Computed values

## cleavage of Si3H8* into SiH3SiH2SiH2* + H* on a NbSi2(10-12) slab terminated by Si and pre-covered by 7.8 CH3 per nm², 1.53 nm² surface supercell
RPBE//rev-vdW-DF2 results
remark: the surface itself rearranges; may include a further rebuilding of the surface; getting through the layer probably has a higher barrier
energy of the transition state relative to the gas-phase reactant: 0.96 eV

## elementary step MoF5* → MoF4* + F* on F-covered Mo(110) with 10.7 preadsorbed F atoms per nm², 1.12 nm² surface supercell
RPBE//rev-vdW-DF2 results
remark: the layer has a lower arrangement that the search missed; the layer rearranges into a higher form than its reference, and a lower one may exist
energy of the transition state relative to the gas-phase reactant: -0.51 eV
energy of the transition state less that on the clean surface, both relative to the gas: 1.98 eV

## step HCOOH* → CHOH* + O* on DMPD-precovered Ru(0001) (1.3 DMPD/nm²), 1.59 nm² cell, dmpd: 2,4-dimethylpentadienyl
optB88-vdW//rev-vdW-DF2 results
remark: the same calculation in rev-vdW-DF2 missed its lab check on clean surfaces' barriers; any barrier to entering the layer is left out
energy of the transition state relative to the gas-phase reactant: -0.22 eV

## reaction Co(CO)4* → Co(CO)3* + CO* on the Co/Si termination of CoSi(100) precovered by Cl at 6.8 per nm², 1.17 nm² surface supercell
r²SCAN+rVV10//rev-vdW-DF2 results
remark: the same calculation in rev-vdW-DF2 missed its lab check on clean surfaces' barriers; the surface itself rearranges; the layer rearranges into a higher form than its reference, and a lower one may exist; the slab's lower magnetic state isn't used
energy of the transition state relative to the gas-phase reactant: -2.06 eV

## the reaction HCl* → Cl* + H* on Ni-terminated δ-Ni2Si(100) (axes b < a < c) precovered with 3.8 SiCl per nm², 1.05 nm² cell
RPBE//rev-vdW-DF2 results
remark: any barrier to entering the layer is left out
energy of the transition state relative to the gas-phase reactant: -0.03 eV

## the reaction Si3H8* → SiH3SiHSiH3* + H* on Si-terminated MnP-type RhSi(011) (axes b < a < c) precovered with 4.4 PF3 per nm², 1.58 nm² cell
r²SCAN+rVV10//rev-vdW-DF2 results
remark: the same calculation in rev-vdW-DF2 missed its lab check on clean surfaces' barriers
energy of the transition state relative to the gas-phase reactant: -0.14 eV

## decomposition of MoOCl4* to MoCl4* + O* over silicon-terminated Mo3Si(110) with preadsorbed molybdenum (17.7 atoms/nm²), 1.35 nm² surface supercell
r²SCAN+rVV10//rev-vdW-DF2 results
remark: the same calculation in rev-vdW-DF2 missed its lab check on clean surfaces' barriers; the saddle has no imaginary mode on a rigid slab; a reactant or product has no intact minimum
energy of the transition state relative to the gas-phase reactant: -8.46 eV
energy of the transition state less that on the clean surface, both relative to the gas: -5.24 eV

## reaction Ti(N(CH3)2)2Cl2* → Ti(N(CH3)2)2Cl* + Cl* on Al-terminated γ-TiAl(110) precovered with 5.8 C2H5 per nm², 1.37 nm² surface supercell
optB88-vdW//rev-vdW-DF2 results
remark: the same calculation in rev-vdW-DF2 missed its lab check on clean surfaces' barriers; the barrier may be too high, as the path starts above the reactants' lowest state; the surface itself rearranges; the program warned about an electronic state; the layer rearranges into a higher form than its reference, and a lower one may exist; may include a further rebuilding of the surface
energy of the transition state relative to the gas-phase reactant: 0.45 eV

## Co(CH2CHCH2)(CO)3* → Co(CO)3* + CH2CHCH2* on Co(0001)
RPBE//rev-vdW-DF2 results
remark: it probably has a faster way to split
energy of the transition state relative to the gas-phase reactant: -0.02 eV

## the reaction AlCl3* → AlCl2* + Cl* on Al/Ni-terminated NiAl(110) precovered with 3.2 CH2CHCH2 per nm², 0.94 nm² cell
optB88-vdW//rev-vdW-DF2 results
remark: the same calculation in rev-vdW-DF2 missed its lab check on clean surfaces' barriers; the surface itself rearranges; any barrier to entering the layer is left out
energy of the transition state relative to the gas-phase reactant: -1.36 eV

## reaction Ni(EtCp)2* → Ni(EtCp)* + (EtCp)* on Ni/Si-terminated NiSi(111) precovered with 2.6 H per nm², 1.54 nm² surface supercell
optB88-vdW//rev-vdW-DF2 results
remark: the same calculation in rev-vdW-DF2 missed its lab check on clean surfaces' barriers; any barrier to entering the layer is left out; DFT didn't follow the whole path
energy of the transition state relative to the gas-phase reactant: -0.52 eV

## O2* → 2 O* on Me-amd-precovered Ir(111) (2.5 Me-amd nm⁻²), 1.61 nm² cell, Me-amd: N,N'-dimethylacetamidinate
r²SCAN+rVV10//rev-vdW-DF2 results
remark: the same calculation in rev-vdW-DF2 missed its lab check on clean surfaces' barriers; any barrier to entering the layer is left out
energy of the transition state relative to the gas-phase reactant: -1.74 eV

## the reaction NiCp(NO)* → Ni(cyclo[CCHCHCHCH])(NO)* + H* on Si-terminated NiSi2(111) precovered with 7.8 H per nm², 1.15 nm² cell
r²SCAN+rVV10//rev-vdW-DF2 results
remark: the same calculation in rev-vdW-DF2 missed its lab check on clean surfaces' barriers; the surface itself rearranges; the layer rearranges into a higher form than its reference, and a lower one may exist
energy of the transition state relative to the gas-phase reactant: 0.99 eV

## reaction Rh(EtCp)(chd)* → Rh(cyclo[CH2CHCHCHCHCH])(EtCp)* + H* on Rh(111) precovered with 1.3 (EtCp) per nm², 1.57 nm² cell, chd: 1,3-cyclohexadiene
rev-vdW-DF2 results
remark: this method missed its lab check on clean surfaces' barriers; any barrier to entering the layer is left out
energy of the transition state relative to the gas-phase reactant: -0.45 eV

## SiH3Cl(a) → SiH2Cl(a) + H(a) on Si-terminated t-MoSi2(112) predosed to a coverage of 16.9 F atoms/nm², 1.24 nm² surface supercell
rev-vdW-DF2 results
remark: this method missed its lab check on clean surfaces' barriers; the layer has a lower arrangement that the search missed; the surface itself rearranges; the layer rearranges into a higher form than its reference, and a lower one may exist; may include a further rebuilding of the surface
energy of the transition state relative to the gas-phase reactant: 1.52 eV

## the reaction ScI3* → ScI2* + I* on Al/Sc-terminated Al3Sc(111) precovered with 16.4 Al per nm², 1.16 nm² cell
rev-vdW-DF2 results
remark: this method missed its lab check on clean surfaces' barriers; the barrier may be too high, as the path starts above the reactants' lowest state; the saddle has no imaginary mode on a rigid slab; the surface itself rearranges; the saddle is mainly another motion than the bond's breaking
energy of the transition state relative to the gas-phase reactant: -2.42 eV
energy of the transition state less that on the clean surface, both relative to the gas: 0.48 eV

## reaction Ru(acac)2(CO)2* → Ru(CH3C(O)CC(CH3)O)(acac)(CO)2* + H* on Al-terminated RuAl(100) precovered with 4.3 C2H5 per nm², 1.61 nm² cell, acac: acetylacetonate
r²SCAN+rVV10//rev-vdW-DF2 results
remark: the same calculation in rev-vdW-DF2 missed its lab check on clean surfaces' barriers; any barrier to entering the layer is left out
energy of the transition state relative to the gas-phase reactant: -1.33 eV

## reaction AlH3(N(CH3)3)* → AlH3* + N(CH3)3* on Al-terminated θ-CuAl2(001) precovered with 21.9 Cu per nm², 1.46 nm² surface supercell
RPBE//rev-vdW-DF2 results
remark: the layer has a lower arrangement that the search missed; the surface itself rearranges; counts from the reactant's rearranged layer; the layer is metastable
energy of the transition state relative to the gas-phase reactant: -0.79 eV
energy of the transition state less that on the clean surface, both relative to the gas: -0.48 eV

## reaction H2* → 2 H* on Si-terminated C54-TiSi2(111) precovered with 17.6 H per nm², 1.36 nm² surface supercell
optB88-vdW//rev-vdW-DF2 results
remark: the same calculation in rev-vdW-DF2 missed its lab check on clean surfaces' barriers; the layer has a lower arrangement that the search missed; the barrier may be too high, as the path starts above the reactants' lowest state; the surface itself rearranges; the layer rearranges into a higher form than its reference, and a lower one may exist; the search may have missed a lower arrangement of the layer; may include a further rebuilding of the surface; DFT didn't follow the whole path
energy of the transition state relative to the gas-phase reactant: 0.54 eV

## reaction SiH3N(CH3)2* → N(CH3)2* + SiH3* on Si-terminated PtSi(011) (axes b < a < c) precovered with 3.8 N(CH3)2 per nm², 1.58 nm² surface supercell
RPBE//rev-vdW-DF2 results
remark: any barrier to entering the layer is left out
energy of the transition state relative to the gas-phase reactant: 2.05 eV

## Rh(CH2CHCH2)(CO)2* dissociation to Rh(CH2CHCH)(CO)2* and H* on the Al/Rh-terminated RhAl(110) surface with 15.8 preadsorbed Rh atoms per nm², 1.01 nm² surface supercell
rev-vdW-DF2 results
remark: this method missed its lab check on clean surfaces' barriers
energy of the transition state relative to the gas-phase reactant: -3.49 eV
energy of the transition state less that on the clean surface, both relative to the gas: -1.62 eV

## decomposition of Al(CH3)2Cl* to Al(CH3)2* + Cl* over aluminum-terminated Al3Ta(110) with preadsorbed fluorine (15.1 atoms/nm²), 1.4 nm² surface supercell
rev-vdW-DF2 results
remark: this method missed its lab check on clean surfaces' barriers; the layer has a lower arrangement that the search missed; the surface itself rearranges; counts from the reactant's rearranged layer; the search may have missed a lower arrangement of the layer; may include a further rebuilding of the surface; any barrier to entering the layer is left out
energy of the transition state relative to the gas-phase reactant: -1.77 eV

## reaction TiCpCl3* → TiCl3* + (Cp)* on Al-terminated Al3Ti(110) precovered with 7.1 CH3 per nm², 1.4 nm² surface supercell
RPBE//rev-vdW-DF2 results
remark: the layer has a lower arrangement that the search missed; the program warned about an electronic state; the layer rearranges into a lower form than its reference; the search may have missed a lower arrangement of the layer; the layer is metastable; only an estimate, as no saddle converged
energy of the transition state relative to the gas-phase reactant: 5.31 eV

## reaction Al(CH3CH(CH2)CH3)2(Cp)* → Al(CH3CH(CH2)CH3)2* + (Cp)* on Al/Cu-terminated η2-CuAl(001) (axes b < c < a)
r²SCAN+rVV10//rev-vdW-DF2 results
remark: the same calculation in rev-vdW-DF2 missed its lab check
energy of the transition state relative to the gas-phase reactant: -1.51 eV

## the reaction CO* → C* + O* on Si-terminated tetragonal WSi2(112) precovered with 9.6 CO per nm², 1.24 nm² cell
rev-vdW-DF2 results
remark: this method missed its lab check on clean surfaces' barriers; the layer has a lower arrangement that the search missed; the surface itself rearranges; the search may have missed a lower arrangement of the layer; may include a further rebuilding of the surface; the layer is metastable
energy of the transition state relative to the gas-phase reactant: 0.49 eV
energy of the transition state less that on the clean surface, both relative to the gas: 0.47 eV